Relaxed structures from a DFT study of Gd on Al's site in In3AlAs4 (P-43m)

They can include metastable forms and reference structures, such as a clean host or a free molecule. Learned potentials proposed many of the starting structures, and made any amorphous part.

A periodic cell (5 Al, 24 As, 1 Gd and 18 In atoms, charge -2), relaxed in HSE06:
48
Lattice="-5.9727 -5.9727 5.9727 -5.9727 5.9727 5.9727 -5.9727 0 -11.9455" pbc="T T T"
As -7.353 1.372 -7.492
As -10.446 4.468 -7.409
In -8.871 -2.801 -5.988
Al -5.898 0.05 -5.983
Al -11.922 0.059 -5.952
In -8.823 2.963 -6.019
Gd -11.635 -5.57 -5.643
As -7.287 -1.329 -4.526
As -10.497 1.5 -4.534
As -13.386 4.45 -4.47
As -9.957 -3.985 -3.99
In -3.054 -0.029 -3.074
In -8.985 -0.017 -3.018
In -6.091 -3.047 -2.878
In -11.955 -2.812 -2.897
In -12.006 2.925 -2.854
As -4.56 -1.441 -1.44
As -7.399 1.42 -1.449
As -10.503 -1.323 -1.322
As -13.452 1.362 -1.341
As -10.512 4.448 -1.291
In -8.851 -3.026 -0.13
Al -5.952 0.026 -0.021
Al -11.925 0.055 0.111
In -8.893 2.957 0.065
As -10.466 -4.472 1.37
As -7.414 -1.387 1.378
As -4.519 1.442 1.409
As -7.345 4.554 1.441
As -13.259 -1.475 1.469
As -10.506 1.492 1.519
In -15.617 -0.688 2.341
In -6.036 -2.959 2.939
In -11.879 -3.008 3.022
In -3.014 -0.062 2.952
In -8.971 -0.015 2.995
In -5.936 2.983 2.993
As -7.518 -4.51 4.416
As -13.553 1.212 4.38
As -4.593 -1.407 4.529
As -7.408 1.442 4.539
As -10.542 -1.38 4.587
In -8.967 -2.959 5.922
Al -12.012 0.117 5.943
In -8.973 2.994 5.991
As -7.4 -1.396 7.371
As -10.528 1.438 7.417
In -8.983 -0.046 8.946

A periodic cell (5 Al, 24 As, 1 Gd and 18 In atoms, charge -4), relaxed in HSE06:
48
Lattice="-5.9727 -5.9727 5.9727 -5.9727 5.9727 5.9727 -5.9727 0 -11.9455" pbc="T T T"
As -7.394 1.433 -7.441
In -9.596 -3.447 -6.343
In -8.977 2.979 -6.041
Al -5.983 0.003 -5.949
Gd -11.439 -5.49 -5.132
As -7.546 -1.525 -4.819
As -4.442 1.39 -4.597
As -10.51 1.447 -4.53
As -9.74 -3.869 -3.62
In -12.106 -2.897 -3.099
In -6.136 -2.895 -3.073
In -8.918 -0.109 -3.099
In -11.992 2.949 -2.963
In -14.942 0.022 -2.861
In -2.893 0.03 -2.947
As -10.586 -1.369 -1.478
As -4.585 -1.426 -1.486
As -7.4 1.41 -1.507
As -10.527 4.476 -1.384
As -16.528 -1.351 -1.314
As -13.329 1.436 -1.345
In -9.003 -3.072 -0.262
Al -11.877 0.038 0.03
Al -5.978 0.021 -0.033
In -8.929 2.948 -0.007
As -7.497 -1.433 1.286
As -13.233 -1.552 1.363
As -4.528 1.45 1.392
As -7.366 4.514 1.421
As -10.521 1.491 1.494
In -11.829 -3.044 2.955
In -6.126 -2.906 2.987
In -14.852 -0.27 2.96
In -8.947 -0.002 2.951
In -2.98 -0.02 2.955
In -5.875 3.035 3.025
As -10.48 -1.433 4.539
As -4.672 -1.272 4.472
As -13.275 1.298 4.501
As -7.446 1.51 4.509
As -7.277 -4.595 4.618
In -8.894 -3.03 5.895
Al -11.883 0.002 6.022
Al -6.028 0.108 5.958
In -9.061 2.972 5.997
As -7.53 -1.286 7.337
As -7.454 4.464 7.413
As -10.567 1.451 7.513

A periodic cell (5 Al, 24 As, 1 Gd and 18 In atoms, charge -3, net moment 1 μB), relaxed in HSE06:
48
Lattice="-5.9727 -5.9727 5.9727 -5.9727 5.9727 5.9727 -5.9727 0 -11.9455" pbc="T T T"
As -7.382 1.332 -7.427
As -10.519 4.535 -7.328
In -8.89 -2.811 -6.005
Al -5.898 0.044 -5.954
Al -11.949 0.082 -5.959
In -8.838 2.988 -6.031
Gd -11.577 -5.359 -5.518
As -7.299 -1.34 -4.528
As -10.492 1.496 -4.546
As -13.321 4.493 -4.516
As -9.735 -3.931 -3.851
In -12.051 -3.016 -3.092
In -3.032 -0.027 -3.057
In -9.027 -0.064 -3.011
In -6.111 -3.059 -2.881
In -12.015 2.922 -2.887
In -5.909 2.958 -2.949
As -7.421 1.404 -1.461
As -4.558 -1.451 -1.443
As -10.617 -1.427 -1.426
As -13.441 1.372 -1.343
As -10.525 4.446 -1.301
In -8.886 -3.002 -0.166
Al -5.95 0.033 -0.028
Al -11.917 0.022 0.074
In -8.898 2.959 0.058
As -10.447 -4.474 1.379
As -7.444 -1.368 1.358
As -4.499 1.432 1.4
As -7.339 4.544 1.441
As -13.259 -1.477 1.47
As -10.519 1.479 1.504
In -15.613 -0.667 2.332
In -6.067 -2.947 2.918
In -2.978 -0.085 2.935
In -8.993 -0.017 3.006
In -5.892 2.999 3.002
As -7.462 -4.538 4.419
As -13.53 1.203 4.423
As -4.619 -1.402 4.519
As -7.407 1.458 4.518
As -10.534 -1.408 4.608
In -8.9 -2.992 5.93
Al -11.985 0.109 5.966
In -8.941 3.011 6.006
As -7.443 -1.33 7.369
As -10.521 1.463 7.429
In -9.026 -0.034 8.993

A periodic cell (5 Al, 24 As, 1 Gd and 18 In atoms, charge +1, net moment 1 μB), relaxed in HSE06 with forces of up to 0.16 eV/Å left:
48
Lattice="-5.9727 -5.9727 5.9727 -5.9727 5.9727 5.9727 -5.9727 0 -11.9455" pbc="T T T"
In -8.964 -0.031 -8.908
As -10.543 -1.399 -7.369
As -7.382 1.4 -7.416
In -8.922 -2.941 -5.999
Al -5.976 -0.03 -5.997
Al -11.929 0.069 -5.957
In -8.884 2.917 -5.932
As -7.372 -1.428 -4.5
As -10.482 1.439 -4.506
As -10.415 -4.429 -4.43
As -13.396 4.432 -4.353
In -3.133 0.229 -3.112
In -11.998 -2.937 -2.963
In -14.863 -0.017 -2.974
In -8.93 0.019 -2.969
In -11.883 2.922 -2.885
As -16.305 -1.521 -1.453
As -10.517 -1.392 -1.437
As -4.417 -1.425 -1.412
As -13.367 1.408 -1.381
As -7.381 1.467 -1.417
As -10.459 4.519 -1.376
Al -5.947 -0.001 -0.057
In -8.949 -2.915 -0.018
Al -11.946 -0.005 0.044
In -8.919 2.981 0.086
As -10.627 -4.417 1.328
As -4.424 1.345 1.327
As -7.412 -1.34 1.407
As -13.379 -1.428 1.453
As -10.508 1.434 1.457
As -7.399 4.555 1.576
In -5.737 2.868 2.878
In -11.951 -2.918 3.033
In -5.998 -2.867 2.958
In -14.903 -0.021 3.034
In -8.926 0.084 3.027
In -11.887 2.997 3.02
As -7.5 -4.336 4.456
As -10.542 -1.329 4.56
As -13.374 1.475 4.571
As -7.368 1.566 4.575
Gd -7.029 4.949 4.925
In -9 -2.871 5.958
Al -12.015 0.002 6.019
In -9.072 2.853 6.215
As -7.383 -1.389 7.368
As -10.627 1.344 7.542

A periodic cell (5 Al, 24 As, 1 Gd and 18 In atoms, charge +3, net moment 1 μB), relaxed in HSE06 with forces of up to 0.10 eV/Å left:
48
Lattice="-5.9727 -5.9727 5.9727 -5.9727 5.9727 5.9727 -5.9727 0 -11.9455" pbc="T T T"
As -7.444 -1.469 -10.323
In -9.021 -0.039 -8.861
As -7.399 1.409 -7.42
As -10.568 -1.429 -7.326
In -8.937 -3.036 -6.06
Al -5.995 -0.037 -5.969
Al -11.873 0.093 -5.92
In -8.783 2.995 -5.835
As -13.357 -1.363 -4.553
As -4.659 1.547 -4.642
As -7.425 -1.483 -4.54
As -10.44 1.491 -4.513
In -3.18 0.25 -3.057
In -8.879 0.052 -3.01
In -14.823 0.093 -2.919
In -11.826 3.02 -2.927
In -12.14 -2.7 -2.717
As -10.396 -1.353 -1.4
As -4.439 -1.443 -1.416
As -13.219 1.464 -1.411
As -7.361 1.472 -1.404
As -10.447 4.605 -1.398
As -16.167 -1.028 -0.954
Al -5.946 -0.025 -0.064
In -8.905 -2.967 0.006
In -8.929 3.024 0.026
Al -11.849 0.04 0.054
As -16.325 0.762 0.743
As -4.418 1.337 1.337
As -7.403 -1.348 1.421
As -13.208 -1.408 1.499
As -10.451 1.482 1.469
As -7.42 4.637 1.563
In -6.187 2.598 2.608
In -14.919 -0.04 2.916
In -6.031 -2.88 2.988
In -8.926 0.069 3.034
In -11.902 3.001 2.999
In -11.878 -2.939 3.091
As -7.487 -4.369 4.515
As -13.399 1.454 4.503
As -10.497 -1.328 4.599
As -7.397 1.57 4.673
Gd -7.046 4.9 4.908
In -8.98 -2.875 5.99
Al -11.998 0.03 5.971
In -9.135 2.913 6.284
As -10.647 1.336 7.571

A periodic cell (5 Al, 24 As, 1 Gd and 18 In atoms), relaxed in DD-RSH-CAM:
48
Lattice="-5.9727 -5.9727 5.9727 -5.9727 5.9727 5.9727 -5.9727 0 -11.9455" pbc="T T T"
As -7.37 1.391 -7.443
Gd -11.953 -5.934 -5.96
In -8.889 -2.913 -5.965
Al -5.945 0.005 -6.005
In -8.899 2.912 -5.98
As -4.57 1.46 -4.59
As -7.349 -1.377 -4.537
As -10.517 1.426 -4.544
As -10.325 -4.349 -4.347
In -3.05 0.001 -3.06
In -5.972 -2.978 -2.983
In -14.877 -0.018 -3.021
In -8.961 0.004 -2.997
In -11.936 -2.905 -2.917
In -11.944 2.912 -2.918
As -7.401 1.44 -1.455
As -10.512 -1.363 -1.38
As -4.531 -1.436 -1.44
As -13.39 1.39 -1.376
As -10.502 4.526 -1.433
Al -5.97 0.01 -0.06
In -8.961 -2.962 -0.003
In -8.961 2.966 -0.003
Al -11.953 0.009 0.06
As -13.39 -1.438 1.438
As -7.41 -1.363 1.376
As -4.529 1.391 1.374
As -7.42 4.522 1.429
As -10.518 1.439 1.452
In -5.981 -2.904 2.91
In -5.972 2.916 2.916
In -11.948 -2.977 2.979
In -8.959 0.003 2.994
In -3.044 -0.019 3.019
In -14.867 0.002 3.058
As -7.585 -4.354 4.342
As -4.396 4.361 4.391
As -10.569 -1.379 4.536
As -7.401 1.427 4.539
As -4.571 -1.438 4.57
As -13.348 1.459 4.589
In -9.027 -2.919 5.956
Al -11.975 0.002 6.005
Al -5.975 0.007 5.972
In -9.025 2.908 5.971
As -7.379 -1.439 7.373
As -10.55 1.388 7.44
As -7.562 4.345 7.562

A periodic cell (5 Al, 24 As, 1 Gd and 18 In atoms, charge +2), relaxed in DD-RSH-CAM:
48
Lattice="-5.9727 -5.9727 5.9727 -5.9727 5.9727 5.9727 -5.9727 0 -11.9455" pbc="T T T"
In -8.947 -0.034 -8.861
As -7.355 1.418 -7.405
As -10.533 -1.407 -7.306
Al -5.998 -0.052 -5.986
In -8.972 -3.038 -5.904
Al -11.923 0.092 -5.935
In -8.864 2.93 -5.912
As -10.666 -4.676 -4.687
As -13.318 -1.395 -4.565
As -7.388 -1.456 -4.496
As -10.467 1.448 -4.492
As -13.38 4.437 -4.328
In -11.918 -3.042 -3.054
In -3.158 0.264 -3.128
In -14.827 -0.02 -2.962
In -8.916 0.011 -2.956
In -11.837 2.941 -2.857
As -10.527 -1.422 -1.474
As -16.3 -1.5 -1.43
As -4.397 -1.418 -1.413
As -13.364 1.427 -1.362
As -7.36 1.471 -1.405
As -10.429 4.576 -1.372
Al -5.934 -0.01 -0.054
In -8.948 -2.901 -0.02
Al -11.92 -0.017 0.012
In -8.906 2.991 0.087
As -10.664 -4.395 1.31
As -4.39 1.321 1.329
As -13.378 -1.373 1.446
As -7.406 -1.331 1.419
As -10.505 1.429 1.437
As -7.39 4.577 1.602
In -14.963 0.077 2.947
In -5.712 2.861 2.861
In -11.962 -2.884 3.038
In -5.983 -2.848 2.992
In -8.924 0.106 3.034
In -11.876 2.991 3.025
As -7.503 -4.325 4.478
As -10.547 -1.298 4.578
As -13.391 1.478 4.559
As -7.348 1.592 4.585
Gd -7.052 4.935 4.893
In -9.002 -2.839 5.976
Al -12.031 0.023 6.021
In -9.097 2.831 6.208
As -10.635 1.338 7.579

A periodic cell (5 Al, 24 As, 1 Gd and 18 In atoms, charge +4), relaxed in DD-RSH-CAM with forces of up to 0.11 eV/Å left:
48
Lattice="-5.9727 -5.9727 5.9727 -5.9727 5.9727 5.9727 -5.9727 0 -11.9455" pbc="T T T"
In -8.872 -0.011 -9.008
As -7.271 1.348 -7.493
As -10.515 -1.35 -7.378
As -10.332 4.461 -7.161
In -8.654 -2.617 -6.122
Al -5.901 0.006 -5.964
Al -11.875 0.109 -5.896
In -8.73 2.823 -5.89
As -13.376 -1.322 -4.53
As -10.431 1.46 -4.475
As -7.254 -1.336 -4.389
As -13.134 4.398 -4.36
In -3.223 0.369 -3.211
In -14.969 0.05 -2.89
In -8.861 0.105 -2.932
In -12.133 -2.609 -2.679
In -11.8 2.83 -2.731
As -4.369 -1.346 -1.395
As -7.31 1.509 -1.368
As -10.408 -1.266 -1.347
As -13.418 1.386 -1.27
As -10.425 4.495 -1.282
In -8.869 -2.915 -0.035
Al -5.906 0.044 -0.014
Al -11.866 0.073 0.13
In -8.813 3.004 0.157
As -17.221 -0.107 0.735
As -10.689 -4.267 1.264
As -13.286 -1.434 1.43
As -7.36 -1.32 1.388
As -4.396 1.421 1.373
As -10.446 1.5 1.511
As -7.369 4.669 1.634
In -15.067 -0.229 2.853
In -5.832 2.85 2.919
In -5.996 -2.833 2.969
In -8.908 0.038 3.009
In -11.906 -2.853 3.119
In -11.855 2.974 3.106
As -7.605 -4.242 4.381
As -13.518 1.414 4.42
As -10.532 -1.242 4.616
As -7.343 1.493 4.585
Gd -7.223 5.052 4.757
In -9.006 -2.81 5.978
Al -12.071 0.086 5.967
In -9.055 2.8 6.091
As -10.636 1.407 7.531

A periodic cell (5 Al, 24 As, 1 Gd and 18 In atoms, charge -2), relaxed in DD-RSH-CAM:
48
Lattice="-5.9727 -5.9727 5.9727 -5.9727 5.9727 5.9727 -5.9727 0 -11.9455" pbc="T T T"
As -7.352 1.366 -7.494
As -10.454 4.476 -7.398
In -8.869 -2.801 -5.989
Al -11.92 0.061 -5.951
Al -5.897 0.053 -5.984
In -8.819 2.967 -6.019
Gd -11.639 -5.546 -5.646
As -7.28 -1.327 -4.529
As -10.498 1.503 -4.536
As -13.375 4.456 -4.479
As -9.943 -3.985 -3.976
In -3.062 -0.034 -3.081
In -8.988 -0.022 -3.021
In -6.101 -3.052 -2.874
In -11.956 -2.811 -2.895
In -12.005 2.927 -2.85
As -4.566 -1.442 -1.44
As -7.399 1.413 -1.449
As -10.505 -1.32 -1.316
As -13.453 1.354 -1.338
As -10.511 4.45 -1.282
In -8.845 -3.03 -0.14
Al -5.952 0.026 -0.022
Al -11.924 0.059 0.114
In -8.887 2.954 0.069
As -10.467 -4.469 1.362
As -7.414 -1.385 1.371
As -4.522 1.44 1.406
As -7.339 4.559 1.439
As -13.251 -1.47 1.472
As -10.51 1.495 1.521
In -15.608 -0.688 2.352
In -6.038 -2.96 2.937
In -3.015 -0.067 2.948
In -11.874 -3.011 3.026
In -8.972 -0.016 2.994
In -5.936 2.984 2.995
As -7.524 -4.517 4.409
As -13.562 1.19 4.37
As -4.598 -1.407 4.532
As -7.405 1.439 4.542
As -10.546 -1.374 4.592
In -8.967 -2.96 5.92
Al -12.016 0.121 5.94
In -8.972 2.996 5.99
As -7.397 -1.395 7.367
As -10.531 1.435 7.413
In -8.986 -0.05 8.945

A periodic cell (5 Al, 24 As, 1 Gd and 18 In atoms, charge -4), relaxed in DD-RSH-CAM:
48
Lattice="-5.9727 -5.9727 5.9727 -5.9727 5.9727 5.9727 -5.9727 0 -11.9455" pbc="T T T"
As -7.38 1.431 -7.461
In -9.602 -3.424 -6.301
In -8.978 2.972 -6.06
Al -5.985 0.011 -5.952
Gd -11.443 -5.502 -5.086
As -7.559 -1.521 -4.842
As -4.438 1.38 -4.596
As -10.508 1.441 -4.534
As -9.716 -3.861 -3.58
In -12.101 -2.871 -3.108
In -6.157 -2.881 -3.072
In -8.912 -0.112 -3.093
In -12.003 2.95 -2.975
In -14.927 0.021 -2.851
In -2.873 0.031 -2.931
As -4.594 -1.419 -1.484
As -10.601 -1.344 -1.469
As -7.397 1.409 -1.501
As -10.542 4.48 -1.386
As -16.538 -1.327 -1.295
As -13.34 1.459 -1.325
In -9.019 -3.088 -0.29
Al -5.978 0.022 -0.027
Al -11.891 0.055 0.042
In -8.936 2.947 -0.011
As -7.507 -1.439 1.264
As -13.228 -1.562 1.351
As -4.528 1.453 1.393
As -7.364 4.512 1.418
As -10.534 1.502 1.501
In -8.942 0 2.94
In -2.973 -0.031 2.942
In -11.823 -3.048 2.955
In -6.138 -2.902 2.977
In -14.837 -0.288 2.966
In -5.871 3.048 3.031
As -10.475 -1.43 4.536
As -4.67 -1.274 4.468
As -13.256 1.285 4.506
As -7.438 1.506 4.505
As -7.23 -4.614 4.641
In -8.89 -3.046 5.875
Al -11.874 -0.01 6.028
Al -6.024 0.107 5.955
In -9.083 2.949 5.981
As -7.541 -1.28 7.321
As -7.461 4.452 7.38
As -10.573 1.436 7.524

A periodic cell (5 Al, 24 As, 1 Gd and 18 In atoms, charge -3, net moment 1 μB), relaxed in DD-RSH-CAM:
48
Lattice="-5.9727 -5.9727 5.9727 -5.9727 5.9727 5.9727 -5.9727 0 -11.9455" pbc="T T T"
As -7.381 1.327 -7.431
As -10.529 4.539 -7.316
In -8.893 -2.812 -6.006
Al -5.896 0.048 -5.955
Al -11.947 0.085 -5.958
In -8.832 2.991 -6.032
Gd -11.576 -5.342 -5.525
As -7.294 -1.338 -4.532
As -10.492 1.5 -4.55
As -13.306 4.499 -4.526
As -9.731 -3.93 -3.836
In -12.053 -3.006 -3.084
In -3.039 -0.034 -3.062
In -9.029 -0.067 -3.014
In -6.121 -3.064 -2.877
In -12.016 2.922 -2.884
In -5.905 2.956 -2.944
As -7.421 1.397 -1.462
As -4.565 -1.453 -1.442
As -10.619 -1.422 -1.418
As -13.443 1.365 -1.338
As -10.526 4.448 -1.293
In -8.88 -3.006 -0.176
Al -5.95 0.033 -0.029
Al -11.915 0.026 0.078
In -8.893 2.957 0.06
As -10.446 -4.471 1.372
As -7.444 -1.365 1.352
As -4.501 1.431 1.397
As -7.333 4.548 1.439
As -13.251 -1.472 1.473
As -10.523 1.482 1.506
In -15.605 -0.668 2.342
In -6.07 -2.948 2.916
In -2.978 -0.09 2.929
In -8.995 -0.019 3.006
In -5.891 3 3.004
As -7.463 -4.549 4.414
As -13.539 1.181 4.415
As -4.625 -1.4 4.52
As -7.406 1.455 4.52
As -10.537 -1.405 4.615
In -8.897 -2.994 5.927
Al -11.988 0.112 5.964
In -8.938 3.014 6.005
As -7.441 -1.326 7.366
As -10.523 1.461 7.425
In -9.031 -0.038 8.995

A periodic cell (5 Al, 24 As, 1 Gd and 18 In atoms, charge +1, net moment 1 μB), relaxed in DD-RSH-CAM:
48
Lattice="-5.9727 -5.9727 5.9727 -5.9727 5.9727 5.9727 -5.9727 0 -11.9455" pbc="T T T"
In -8.956 -0.027 -8.888
As -10.542 -1.394 -7.35
As -7.36 1.408 -7.415
In -8.966 -2.979 -5.96
Al -5.984 -0.043 -5.997
Al -11.931 0.08 -5.962
In -8.866 2.914 -5.918
As -4.672 1.556 -4.657
As -13.336 -1.383 -4.579
As -10.525 -4.542 -4.542
As -7.379 -1.44 -4.505
As -10.485 1.438 -4.508
As -13.38 4.441 -4.337
In -3.135 0.246 -3.112
In -11.959 -2.976 -3.011
In -14.844 -0.01 -2.97
In -8.927 0.016 -2.969
In -11.868 2.924 -2.866
As -16.286 -1.518 -1.445
As -10.528 -1.398 -1.448
As -4.403 -1.424 -1.407
As -13.367 1.418 -1.362
As -7.374 1.464 -1.411
As -10.446 4.535 -1.37
Al -5.94 -0.005 -0.064
In -8.951 -2.912 -0.021
Al -11.948 -0.012 0.036
In -8.913 2.985 0.094
As -4.414 1.33 1.319
As -7.409 -1.329 1.4
As -10.514 1.425 1.447
As -13.378 -1.41 1.46
As -7.393 4.563 1.591
In -5.725 2.865 2.874
In -11.952 -2.912 3.035
In -5.989 -2.852 2.958
In -14.945 0.016 2.995
In -8.923 0.094 3.031
In -11.882 2.997 3.023
As -7.493 -4.32 4.466
As -10.548 -1.314 4.567
As -13.383 1.468 4.564
As -7.364 1.583 4.582
Gd -7.014 4.963 4.937
In -9.002 -2.856 5.968
Al -12.029 0.004 6.019
In -9.07 2.853 6.235
As -10.639 1.331 7.549

A periodic cell (5 Al, 24 As, 1 Gd and 18 In atoms, charge +3, net moment 1 μB), relaxed in DD-RSH-CAM with forces of up to 0.14 eV/Å left:
48
Lattice="-5.9727 -5.9727 5.9727 -5.9727 5.9727 5.9727 -5.9727 0 -11.9455" pbc="T T T"
In -8.973 -0.034 -8.864
As -7.341 1.387 -7.428
As -10.543 -1.41 -7.308
In -9.058 -3.155 -6.022
Al -6.006 -0.09 -5.954
Al -11.865 0.117 -5.918
In -8.768 2.937 -5.849
As -4.717 1.565 -4.656
As -7.461 -1.548 -4.553
As -13.322 -1.387 -4.591
As -10.436 1.482 -4.479
As -13.36 4.469 -4.308
In -3.17 0.293 -3.119
In -14.822 0.047 -2.971
In -8.844 0.039 -3.007
In -5.925 -2.942 -2.931
In -11.802 2.983 -2.836
In -12.115 -2.673 -2.703
As -4.386 -1.39 -1.383
As -10.384 -1.321 -1.373
As -13.284 1.416 -1.383
As -7.333 1.479 -1.405
As -10.405 4.595 -1.356
As -16.213 -1.245 -1.145
In -8.911 -2.995 -0.011
Al -5.926 0.023 -0.026
Al -11.858 0.046 0.077
In -8.874 3.003 0.075
As -16.611 0.595 0.628
As -7.409 -1.336 1.38
As -4.415 1.39 1.406
As -13.244 -1.406 1.478
As -10.465 1.501 1.489
As -7.396 4.644 1.585
In -15.036 -0.049 2.801
In -5.9 2.866 2.855
In -6 -2.807 2.965
In -8.886 0.103 3.014
In -11.88 -2.888 3.101
As -13.447 1.424 4.441
As -7.494 -4.303 4.451
As -10.483 -1.274 4.598
As -7.359 1.586 4.653
Gd -7.135 4.984 4.949
In -8.995 -2.878 5.975
Al -12.036 0.045 5.96
In -9.104 2.855 6.256
As -10.667 1.342 7.572

A periodic cell (6 Al, 24 As and 18 In atoms), relaxed in HSE06 with forces of up to 0.20 eV/Å left:
48
Lattice="-5.9727 -5.9727 5.9727 -5.9727 5.9727 5.9727 -5.9727 0 -11.9455" pbc="T T T"
As -7.431 1.427 -7.409
In -8.989 -2.99 -5.972
Al -6.001 -0.001 -5.973
In -8.982 2.979 -5.971
As -10.527 -4.532 -4.548
As -7.431 -1.435 -4.542
As -10.543 1.433 -4.539
As -4.574 1.436 -4.543
In -11.969 -2.982 -2.986
In -6 -2.988 -2.984
In -8.988 -0.003 -2.99
In -3.018 0.003 -2.991
In -11.975 2.983 -2.982
In -5.998 2.99 -2.984
As -10.538 -1.429 -1.426
As -4.565 -1.432 -1.432
As -13.408 1.426 -1.428
As -7.431 1.429 -1.436
As -10.543 4.54 -1.431
In -8.984 -2.993 0.001
Al -11.971 0.002 0.005
Al -5.997 0.002 -0.001
Al -0.022 0.003 0.008
In -8.987 2.983 -0.004
As -13.405 -1.432 1.431
As -7.428 -1.432 1.429
As -1.453 -1.437 1.431
As -10.539 1.432 1.436
As -4.567 1.431 1.433
As -7.435 4.54 1.433
In -6.002 -2.988 2.989
In -14.969 -0.005 2.976
In -8.988 -0.009 2.984
In -3.013 -0.006 2.981
In -5.998 2.988 2.989
As -7.428 -4.551 4.54
As -10.543 -1.429 4.548
As -4.57 -1.43 4.543
As -13.41 1.427 4.535
As -7.432 1.428 4.538
As -4.564 4.541 4.549
In -8.985 -2.992 5.97
Al -11.979 0.003 5.975
Al -6.001 0.002 5.976
In -8.985 2.98 5.972
As -7.434 -1.432 7.404
As -10.546 1.431 7.406
In -8.992 -0.001 8.958

A periodic cell (6 Al, 24 As and 18 In atoms), relaxed in DD-RSH-CAM with forces of up to 0.15 eV/Å left:
48
Lattice="-5.9727 -5.9727 5.9727 -5.9727 5.9727 5.9727 -5.9727 0 -11.9455" pbc="T T T"
As -7.429 1.426 -7.407
In -8.988 -2.988 -5.972
Al -6.002 0.001 -5.973
In -8.982 2.981 -5.973
As -10.534 -4.534 -4.549
As -7.428 -1.43 -4.544
As -10.545 1.432 -4.542
As -4.577 1.435 -4.545
In -11.969 -2.98 -2.986
In -6.001 -2.987 -2.984
In -8.988 -0.002 -2.99
In -3.019 0.005 -2.991
In -11.976 2.987 -2.984
In -5.999 2.992 -2.983
As -10.54 -1.425 -1.423
As -4.568 -1.427 -1.428
As -13.405 1.425 -1.428
As -7.429 1.428 -1.433
As -10.546 4.545 -1.428
In -8.984 -2.991 0.001
Al -11.972 0.004 0.004
Al -5.998 0.004 0
Al -0.023 0.004 0.007
In -8.987 2.984 -0.004
As -13.401 -1.427 1.427
As -7.425 -1.427 1.427
As -1.449 -1.433 1.429
As -10.543 1.431 1.432
As -4.57 1.432 1.431
As -7.432 4.545 1.429
In -6.002 -2.986 2.99
In -14.968 -0.004 2.975
In -8.989 -0.007 2.983
In -3.014 -0.006 2.979
In -5.999 2.99 2.99
As -7.427 -4.552 4.542
As -4.573 -1.425 4.545
As -13.408 1.426 4.537
As -7.43 1.426 4.54
As -10.545 -1.424 4.551
As -4.567 4.546 4.553
In -8.985 -2.99 5.97
Al -11.979 0.006 5.975
Al -6.001 0.004 5.976
In -8.984 2.983 5.973
As -7.432 -1.427 7.401
As -10.548 1.432 7.403
In -8.993 0 8.957
